{"compound": "SnCdTe2", "system": "sheet", "method": "DFT (PBEsol)", "remark": "doubtful", "valence band maximum below the vacuum level [eV]": 5.04}
{"compound": "CrPSe4", "system": "two-dimensional (2D) nanosheet", "method": "DFT (PBEsol)", "valence band maximum below the vacuum level [eV]": 5.18}
{"compound": "GeSSe", "system": "two-dimensional (2D) nanosheet, +1% biaxial strain in its plane", "method": "WC", "remark": "doubtful", "valence band maximum below the vacuum level [eV]": 6.42}
{"compound": "BiAsSe2Te", "system": "two-dimensional (2D) nanosheet", "method": "HSE06@PBE", "valence band maximum below the vacuum level [eV]": 5.90}
{"compound": "Sb2SeTe2", "system": "two-dimensional (2D) nanosheet", "method": "HSE06@PBE", "remark": "doubtful: the step to a band edge, which was taken from another method's bands, may not hold here", "valence band maximum below the vacuum level [eV]": 5.77}
{"compound": "InTaPBr", "system": "two-dimensional (2D) nanosheet, on the lattice of TaInPI", "method": "DFT (LDA)", "remark": "doubtful", "valence band maximum below the vacuum level [eV]": 3.92}
{"compound": "GaInAl2TeSe3", "system": "two-dimensional (2D) nanosheet, -2% biaxial strain in its plane", "method": "PBE0@PBE", "remark": "doubtful", "valence band maximum below the vacuum level [eV]": 6.29}
{"compound": "BN (boron nitride)", "system": "two-dimensional (2D) nanosheet", "method": "DFT (PBEsol)", "valence band maximum below the vacuum level [eV]": 5.89}